First-principles data

the aqueous cleavage of the Hf-O bond of Hf(OH)3-OTi(OH)3 (a cluster model of doped or mixed HfO2) by F⁻ (3 further explicit waters, etchant at 1 mol/L, a path on which the metal first binds the new group) was studied in PBE0-D3(BJ)/SMD//B3LYP-D4 (remark: this method missed its lab check; the change with temperature is unreliable; the metal has fewer neighbors than in many solids, so may react far more easily than its film; the metal may hold too few waters; ωB97M-V's barriers on metals are below measured ones; forms with a further bridge, which can be much lower, were left out), where its common logarithm of the transition-state theory (TST) rate per bond per second in 1 molar etchant at 80 °C equals 3.3.
Within r2SCAN-D4/SMD//B3LYP-D4, the aqueous cleavage of the Si-C bond of SiF3-C≡CH (a cluster model of a low-k film, as made or after a plasma) by water (3 further explicit waters, in pure water, associative path) (remark: this method missed its lab check; the change with temperature is unreliable) is found to have a log10 of the Eyring rate constant per bond (s⁻¹) in pure water at 80 °C of 3.3 and a log10 of the Eyring rate constant per bond (s⁻¹) in pure water at 160 °C of 3.7.
Within PBE0-D3(BJ)/SMD//B3LYP-D4, the aqueous cleavage of the Si-O bond of SiF3-OSn(OH)3 (a cluster model of a silicate of Sn) by F⁻ (3 further explicit waters, etchant at 1 mol/L, associative path) (remark: this method missed its lab check; the change with temperature is unreliable; the metal has fewer neighbors than in many solids, so may react far more easily than its film; the metal may hold too few waters; forms with a further bridge, which can be much lower, were left out) is found to have a common logarithm of the transition-state theory (TST) rate per bond per second in 1 molar etchant at 80 °C of 8.3.
Within r2SCAN-D4/SMD//B3LYP-D4, the aqueous cleavage of the Si-C bond of SiF3-C2H5 (a cluster model of a low-k film, as made or after a plasma) by acid hydrolysis with H3O⁺ (3 further explicit waters, etchant at 1 mol/L, associative path) (remark: this method missed its lab check; the change with temperature is unreliable; probably too high, as the hydronium must stay beside the bond) is found to have a common logarithm of the transition-state theory (TST) rate per bond per second in 1 molar etchant at 80 °C of -12.8 and a common logarithm of the transition-state theory (TST) rate per bond per second in 1 molar etchant at 160 °C of -10.1.
the aqueous oxidation of the SiF-Si back bond at a corner site of an H-capped Si10 cluster modelling silicon (111), by H2O2 with HCl (3 further explicit waters, etchant at 1 mol/L, its parts already together, multistep oxidation) was studied in ωB97M-V/C-PCM//B3LYP-D4 (remark: this method missed its lab check; the change with temperature is unreliable), where its log10 k (Eyring, per bond, k in s⁻¹, 80 °C, 1 M preassociated etchant) equals -5.3.
the aqueous cleavage of the Ge-O bond of GeH(GeH3)2-OH (a cluster model of germanium) by H3PO4 (3 further explicit waters, etchant at 1 mol/L, associative path) was studied in PBE0-D3(BJ)/SMD//B3LYP-D4 (remark: this method missed its lab check; the change with temperature is unreliable; rough, as its top isn't a saddle), where its common logarithm of the transition-state theory (TST) rate per bond per second in 1 molar etchant at 80 °C equals 3.9.
the aqueous oxidation of the Si-H bond of SiH2(CH3)-H (a cluster model of hydrogen-rich SiC or SiCO) by HO2⁻ (3 further explicit waters, etchant at 1 mol/L, multistep oxidation) was studied in DLPNO-CCSD(T)/CBS//B3LYP-D4 plus ωB97M-V/SMD solvation (remark: this method missed its lab check; the change with temperature is unreliable), where its common logarithm of the transition-state theory (TST) rate per bond per second in 1 molar etchant at 80 °C equals 0.6.
the aqueous scission of the silicon–oxygen bond in Si(OSiH3)3-OSiH3 (a molecular model for SiO2) by H3PO4 in the presence of H3O⁺ (3 further explicit waters, etchant at 1 mol/L, its parts already together, associative path) was studied in PBE0-D3(BJ)/SMD//B3LYP-D4 (remark: this method missed its lab check; the change with temperature is unreliable), where its log10 k (Eyring, per bond, k in s⁻¹, 80 °C, 1 M preassociated etchant) equals -1.3 and its log10 k (Eyring, per bond, k in s⁻¹, 160 °C, 1 M preassociated etchant) equals -0.8.
Within r2SCAN-D4/SMD//B3LYP-D4, H3PO4-induced rupture of the Zn–O bond of Zn(OH)(H2O)2–OGa(OH)2(H2O) in aqueous medium (cluster representing an oxide of In, Ga, Zn or Sn, like IGZO or ITO) (3 further explicit waters, etchant at 1 mol/L, a path on which the metal first binds the new group) (remark: this method missed its lab check; the change with temperature is unreliable; the metal has fewer neighbors than in many solids, so may react far more easily than its film; the metal may hold too few waters; ωB97M-V's barriers on metals are below measured ones; forms with a further bridge, which can be much lower, were left out) is found to have a common logarithm of the transition-state theory (TST) rate per bond per second in 1 molar etchant at 80 °C of 8.6 and a common logarithm of the transition-state theory (TST) rate per bond per second in 1 molar etchant at 160 °C of 9.1.
Within PBE0-D3(BJ)/SMD//B3LYP-D4, the breaking of the In-N bond in a cluster model of InN, In(OH)F(H2O)-NHIn(OH)2(H2O), on reaction with H3PO4 in the aqueous phase (3 further explicit waters, etchant at 1 mol/L, a path on which the metal first binds the new group) (remark: this method missed its lab check; the change with temperature is unreliable; the metal has fewer neighbors than in many solids, so may react far more easily than its film; the metal may hold too few waters; ωB97M-V's barriers on metals are below measured ones; forms with a further bridge, which can be much lower, were left out) is found to have a common logarithm of the transition-state theory (TST) rate per bond per second in 1 molar etchant at 80 °C of 1.6 and a common logarithm of the transition-state theory (TST) rate per bond per second in 1 molar etchant at 160 °C of 3.5.
Within LC-ωPBE-D3(BJ)/SMD//B3LYP-D4, the aqueous oxidation of the Si-H bond of Si(OH)3-H by peracetic acid with HF (3 further explicit waters, etchant at 1 mol/L, its parts already together, multistep oxidation) (remark: this method missed its lab check; the change with temperature is unreliable) is found to have a log10 k (Eyring, per bond, k in s⁻¹, 80 °C, 1 M preassociated etchant) of -6.4.
Within LC-ωPBE-D3(BJ)/SMD//B3LYP-D4, aqueous OH⁻-induced cleavage of Si-C in the low-k film cluster SiF3-CH=CH2 (as made or after a plasma) (3 further explicit waters, etchant at 1 mol/L, associative path) (remark: this method missed its lab check; the change with temperature is unreliable) is found to have a common logarithm of the transition-state theory (TST) rate per bond per second in 1 molar etchant at 80 °C of -6.6.